First-principles data

inward migration of N at the (111) surface of ferromagnetic Ni, 2.1 N atoms/nm², from its most stable site on the surface to that up to 2.15 Å deep by rev-vdW-DF2 + harmonic transition-state theory (remark: this method missed its lab check) → log10 of the rate coefficient in 1/s at 200 °C 1.5, log10 of the rate coefficient in 1/s at 300 °C 3.5, log10 of the rate coefficient in 1/s at 400 °C 4.9
reaction CH3C* → CH3* + C* on theta-CuAl2(101) with mixed Al/Cu termination by optB88-vdW//rev-vdW-DF2 (remark: the same calculation in rev-vdW-DF2 missed its lab check) → E_a from the adsorbed reactant 1.44 eV